When Sn2PbBaO6 in P4/mmm (under 5 GPa pressure) is calculated with HSE06@PBE, the computed band gap is 3.3 eV.

We ran PBE0 on Sn3CdO4 in C2/m and found that its computed band gap is 2.3 eV.

When Hf2GeO6 in P-3m1 is calculated with PBE0@PBE, the computed band gap is 4.4 eV.

When half-Heusler AuMnSb is calculated with DFT (r2SCAN) (remark: not the ground state), the computed band gap is 0.0 eV.

When InGaSe2 in P3m1 is calculated with r2SCAN+rVV10, the computed band gap is 0.7 eV.

When Ge2SiN4 in Pm is calculated with HSE06@PBE, the computed band gap is 4.4 eV.

We ran DFT-PBEsol on Zn2HgCdS4 in P3m1 and found that its computed band gap is 0.7 eV.

When SnHfSr2O6 in P4/mmm is calculated with HSE06@PBE, the computed band gap is 4.5 eV.